Simulation summary

amorphous InGaZnO4, O atom (neighbours Ga at 1.88 Å (which has 4 O), Zn at 2.04 Å (4 O), In at 2.11 Å (5 O), Zn at 2.37 Å (4 O); 2.05 Å from the defect) at an O vacancy (charge +2; the missing O was bonded to 2 In and 2 Zn; nearest metals Zn at 2.1 Å, In at 2.3 Å, In at 2.4 Å, Zn at 2.6 Å and Ga at 3.2 Å)
functional: HSE06 ΔSCF on r2SCAN geometries
remark: not checked against measurements; a learned potential made the glass; without the cell's charged background, about 0.2 eV higher per unit of positive charge
O 1s chemical shift in binding energy, referenced to the average of all O sites in the defect-free film: 0.55 eV